First-principles data

calcium manganese selenide (Ca2MnSe3) (space group Cmcm, no. 63)
functional: r²SCAN+rVV10 shifted to the HSE06 gap
computed onset above band gap: 0.51 eV
onset of direct absorption at 10 per μm: 3.32 eV
direct absorption at 589 nm: 0.00 per μm
efficiency of an ideal solar cell 0.5 μm thick by direct absorption: 2.7 %

K2CeCu2S4 (space group C2/m)
functional: r²SCAN shifted to the HSE06 gap
computed onset above band gap: 0.21 eV
onset of direct absorption at 10 per μm: 2.10 eV
direct absorption at 589 nm: 10 per μm
efficiency of an ideal solar cell 0.5 μm thick by direct absorption: 24.9 %

strontium magnesium chromium nitride (Sr2MgCrN4) (space group Pmmn, no. 59)
functional: r²SCAN shifted to the HSE06 gap
computed onset above band gap: 0.06 eV
onset of direct absorption at 10 per μm: 3.01 eV
direct absorption at 589 nm: 1.8 per μm
efficiency of an ideal solar cell 0.5 μm thick by direct absorption: 20.0 %

FMnP (space group P-1, no. 2)
functional: r²SCAN shifted to the HSE06 gap
computed onset above band gap: 0.64 eV
onset of direct absorption at 10 per μm: 1.28 eV
efficiency of an ideal solar cell 0.5 μm thick by direct absorption: 9.5 %

lanthanum manganese indium sulfide (LaMnInS3) (space group Pnma, no. 62)
functional: r²SCAN shifted to the HSE06 gap
computed onset above band gap: 0.08 eV
onset of direct absorption at 10 per μm: 2.64 eV
direct absorption at 589 nm: 0.00 per μm
efficiency of an ideal solar cell 0.5 μm thick by direct absorption: 18.5 %

silver iron sulfide (AgFe2S3) (space group P2_1/c, no. 14)
functional: r²SCAN shifted to the HSE06 gap
computed onset above band gap: 0.18 eV
onset of direct absorption at 10 per μm: 2.59 eV
direct absorption at 589 nm: 0.00 per μm
efficiency of an ideal solar cell 0.5 μm thick by direct absorption: 14.5 %

Rb2KGaSb2 (space group Ibam)
functional: r²SCAN+rVV10 shifted to the HSE06 gap
computed onset above band gap: 0.13 eV
onset of direct absorption at 10 per μm: 1.75 eV
direct absorption at 589 nm: 13 per μm
efficiency of an ideal solar cell 0.5 μm thick by direct absorption: 29.3 %

rubidium thallium neptunium oxide (RbTl2Np3O12) (space group R-3m, no. 166)
functional: r²SCAN shifted to the HSE06 gap + SOC
computed onset above band gap: 0.31 eV
onset of direct absorption at 10 per μm: 3.00 eV
direct absorption at 589 nm: 0.27 per μm
efficiency of an ideal solar cell 0.5 μm thick by direct absorption: 15.7 %